amorphous HfO$_2$ with 6.7×10¹⁴ OH/cm², reaction MoO2Br2 → MoO2Br* + Br*, 1.19 nm² cell, gas at 10 Pa; transition-state theory on rev-vdW-DF2//r2SCAN+rVV10 (remark: this method missed its lab check on sticking probabilities; a lower path may exist; one patch of a glass that a learned potential made; other bonds change too; the saddle may be that of another motion; with estimated vibrations); decadic logarithm of the rate coefficient in s⁻¹ for reaction out of the adsorbed state at 250 °C 7.9
methyl-terminated amorphous SiO$_2$ with residual OH (2.8 Si-CH$_3$ and 1.4 OH per nm²), a model of SiOCH, reaction O-[C5H10F3Si]* + Ru(EtCp)2 → O-Ru(EtCp)* + [C5H10F3Si]EtCp (Ru(EtCp)2 = bis(ethylcyclopentadienyl)ruthenium) at a full inhibitor layer of (dimethylamino)dimethyl(3,3,3-trifluoropropyl)silane (bound by SiMe2(C2H4CF3)(NMe2) + H* → SiC5H10F3* + C2H7N; 0.7 per nm²), 1.45 nm² cell, gas at 10 Pa; transition-state theory on rev-vdW-DF2//r2SCAN+rVV10 (remark: not checked against measurements; a higher saddle may lie on the way; from a constrained structure, not a true saddle; one patch of a glass that a learned potential made; the slab may have a lower form; with estimated vibrations); decadic logarithm of the rate coefficient in s⁻¹ for reaction out of the adsorbed state at 250 °C -18.7
amorphous Si3N4 with 4.3 NH2 and 4.3 NH per nm², reaction N-H* + MoCl5 → N-MoCl4* + HCl at a full inhibitor layer of 1,2-ethanedithiol (bound by ethanedithiol + NH2* → C2H5S2* + NH3; 3.4 per nm²), 1.16 nm² cell, gas at 10 Pa; transition-state theory on rev-vdW-DF2//r2SCAN+rVV10 (remark: not checked against measurements; its edge-sharing tetrahedra may be unusually reactive; one patch of a glass that a learned potential made; the reference layer relaxed to a lower form; the slab has a lower form; with estimated vibrations); decadic logarithm of the rate coefficient in s⁻¹ for reaction out of the adsorbed state at 400 °C -5.0
amorphous Al2O3 with 7.2 OH per nm², reaction RuCp2 → Ru(C5H5)* + C5H5* (RuCp2 = bis(cyclopentadienyl)ruthenium), 1.11 nm² cell, gas at 10 Pa; transition-state theory on HSE06-D3(BJ)//r2SCAN+rVV10 (remark: r2SCAN+rVV10 missed its lab check on sticking probabilities; a higher saddle may lie on the way; one patch of a glass that a learned potential made; the saddle covers only part of the step; the saddle may be that of another motion; the slab has a lower form; with estimated vibrations); decadic logarithm of the rate coefficient in s⁻¹ for reaction out of the adsorbed state at 250 °C -20.9
bare Ru(0001), reaction Hf(NMe2)4 → Hf(NMe2)3* + NMe2* (Hf(NMe2)4 = tetrakis(dimethylamido)hafnium) at a full inhibitor layer of bis(dimethylamino)dimethylsilane (bound by SiMe2(NMe2)2 → SiC6H17N2* + ½ H2; 1.9 per nm²), 1.57 nm² cell, gas at 10 Pa; transition-state theory on optB88-vdW//r2SCAN+rVV10 (remark: not checked against measurements; from a constrained structure, not a true saddle; the inhibitors move aside, over an unknown barrier; with estimated vibrations); decadic logarithm of the rate coefficient in s⁻¹ for reaction out of the adsorbed state at 250 °C -15.2
clean (110) facet of W, reaction [S]* + TaCl5 → Cl* + [S]TaCl4* at a full inhibitor layer of butanethiol (bound by BuSH → C4H9* + S* + ½ H2; 2.7 per nm²), 1.48 nm² cell, gas at 10 Pa; transition-state theory on optB88-vdW//r2SCAN+rVV10 (remark: not checked against measurements; an unconfirmed saddle; with estimated vibrations); decadic logarithm of the rate coefficient in s⁻¹ for reaction out of the adsorbed state at 400 °C 5.4